Computed values

Calculations on a 2D slab of InGa$_{5}$Te$_{6}$ [Cm] (2 layers) with PBE+D3(BJ) yield a cleavage energy E$_{cl}$ of 0.3 J/m^2.

Calculations on a 2D slab of Janus SnSSe [P3m1] (5 layers) with PBE+D3(BJ) yield a cleavage energy E$_{cl}$ of 0.4 J/m^2.

With PBE+D3, we obtain for a 2D slab of Sb$_{2}$Se$_{2}$Te [R$\bar{3}$m] (1 layer) a cleavage energy E$_{cl}$ of 0.3 J/m^2.

Calculations on a 2D slab of ZnBi$_{2}$Se$_{4}$ [R$\bar{3}$m] (1 layer) with PET-MAD-S 1.6+D3(BJ) (machine-learned potential) yield a cleavage energy E$_{cl}$ of 0.4 J/m^2.

Calculations on a sheet of Bi2Sb4Se6Te3 [C2/m] (1 layer) with DFT-LDA yield a cleavage energy E$_{cl}$ of 0.3 J/m^2.

Calculations on a 2D slab of GaTe [R3m] (3 layers) with DFT-LDA yield a cleavage energy E$_{cl}$ of 0.2 J/m^2.

Calculations on a sheet of MoPBr [P63mc] (1 layer) with PET-MAD-S 1.6+D3(BJ) (machine-learned potential) yield a cleavage energy E$_{cl}$ of 0.6 J/m^2.

Calculations on a 2D slab of WMo$_{2}$S$_{6}$ [Cm] (2 layers) with PBE+D3(BJ) yield a cleavage energy E$_{cl}$ of 0.6 J/m^2.

With PBE+D3(BJ), we obtain for a 2D slab of HfZrN$_{2}$Cl$_{2}$ [R3m] (1 layer) a cleavage energy E$_{cl}$ of 0.3 J/m^2.

With SevenNet-l3i5+D3(BJ) (machine-learned potential), we obtain for a sheet of rhombohedral Bi2Se3 [R-3m] (3 layers) a cleavage energy E$_{cl}$ of 0.4 J/m^2.

With PET-OMAD-S+D3(BJ) (machine-learned potential), we obtain for a sheet of TlGaGe2Te2 [R3m] (2 layers) a cleavage energy E$_{cl}$ of 0.6 J/m^2.

Calculations on a 2D slab of BiSbSe$_{3}$ [R3m] (1 layer) with PET-MAD-S 1.6+D3(BJ) (machine-learned potential) yield a cleavage energy E$_{cl}$ of 0.4 J/m^2.